ordered GaSe0.5S0.5 (R3m), ultrathin sheet, thickness 1 layer / HSE06@PBE / calculated lowest direct band-gap energy E_dir 3.280 eV
Ir5Sn7 (I4mm), Bi atom occupying a Sn lattice site (Bi_Sn) (site 1 of 3), substituted fraction x = 1/21 / r2SCAN+SOC / DOS within ~0.4 eV of EF 0.334 states/eV per atom
Nb2W2S7Se (P1), Te substituting for S (site 6 of 7), 1 in 28 / HSE06+D3(BJ) / DOS within ~0.4 eV of EF 0.336 states/eV per atom
MnCoO4 (Imma), (110) face, 4.0 Å thick film / DFT (PBEsol) / surface formation energy 0.91 J m-2
TiCu2 (P6/mmm), Mg atom occupying a Ti lattice site (Mg_Ti), substituted fraction x = 1/9 / DFT (r2SCAN) / ΔE_sub 1.11 eV
LaRhNiSnSb (P4/nmm) / DFT (PBEsol) / enthalpy of formation -0.78 eV/atom
In2Al2N3P (P3m1) / hybrid DFT (HSE06) / calculated bandgap energy 0.00 eV
Y2AlFeI2 (Cm) / rev-vdW-DF2 / DOS within ~0.4 eV of EF 0.734 states/eV per atom / spin polarization around the Fermi energy -16.04 % / maximum atom-resolved spin moment 0.616 μB / ΔE_mix vs. P-3m1 YAlI and P-3m1 YFeI 69.27 meV atom⁻¹
NbCo2Te3 (P21/m) / hybrid DFT (HSE06) / calculated bandgap energy 0.00 eV
TaMn4Al3 (P4/mmm), (110) face, 8.5 Å thick film / HISS / DOS within ~0.2 eV of EF 0.333 states/eV per atom / spin polarization around the Fermi energy -23.75 % / maximum atom-resolved spin moment 4.189 μB
CuO2Br (R-3m), (11-20) surface, 9.4 Å film / DFT (r2SCAN) / magnetization M 0.25 μB/atom
A15 Mo3Al, Li atom occupying a Mo lattice site (Li_Mo), substituted fraction x = 1/24 / mBEEF (remark: doubtful: it includes the strain energy of another functional's geometry) / ΔE_sub 1.99 eV